First-principles data

Formula, Symmetry, System, Theory, Remark, Surface formation energy [J/m2]
hexagonal MoTa6N7(12-30) surface, No. 174, -, r2SCAN meta-GGA, -, 2.60
monoclinic BiK3O(001) surface, No. 12, -, r²SCAN+rVV10, -, 0.19
orthorhombic Ag3Pd24Ca5(112) surface, No. 35, -, r2SCAN meta-GGA, -, 1.39
orthorhombic Pd2RhCa3Sr3(100) surface, No. 62, -, r2SCAN meta-GGA, -, 0.65
monoclinic GdSb8B7F64(20-1) surface, No. 8, -, r²SCAN+rVV10, perhaps lowered by a distortion, 0.20
monoclinic WTaY3La2O12(10-1) surface, No. 5, -, r2SCAN meta-GGA, -, 1.28
hexagonal Pt4YB(10-10) surface, No. 191, -, r2SCAN meta-GGA, -, 1.58
tetragonal Zr5Ge3O16(103) surface, No. 82, -, r2SCAN meta-GGA, -, 1.36
hexagonal MoO3 (molybdenum(VI) oxide), No. 176, (11-20) surface plane, r²SCAN+U+rVV10, -, 0.44
triclinic TlDy15O25(-131) surface, No. 1, -, r2SCAN meta-GGA, -, 1.08
Sr3SiO, Pnma, (001) surface, r2SCAN meta-GGA, -, 0.68
Bi4SbS7, Cm, (101) surface, r²SCAN+rVV10, -, 0.28
orthorhombic AcYSe3(001) surface, No. 63, -, r²SCAN+rVV10, -, 0.86
hexagonal NiLiGe(10-13) surface, No. 194, nonmagnetic calculation, r2SCAN meta-GGA, perhaps lowered by a distortion, 0.79
hexagonal Pd3Y7(21-31) surface, No. 186, -, r2SCAN meta-GGA, -, 1.08
tetragonal TcSc2(001) surface, No. 139, -, r2SCAN meta-GGA, -, 0.80
monoclinic MoGdN3(100) surface, No. 15, -, r2SCAN meta-GGA, -, 1.50
monoclinic Nb3BiNa11KO16(20-1) surface, No. 8, -, r2SCAN meta-GGA, -, 0.50
rhombohedral Ta4GeC3(01-18) surface, No. 166, -, r2SCAN meta-GGA, -, 1.51
monoclinic HfNb4C3NH(103) surface, No. 8, -, r2SCAN meta-GGA, -, 1.79
WNiP8, P-31c, "(11-20) surface, no spin", r2SCAN meta-GGA, -, 1.14
orthorhombic AlScGeO5(201) surface, No. 55, -, r2SCAN meta-GGA, -, 1.36
tetragonal Ir2MgO6(110) surface, No. 136, -, r2SCAN meta-GGA, -, 1.31
monoclinic Cu3Rh4V(001) surface, No. 12, -, r2SCAN meta-GGA, -, 1.70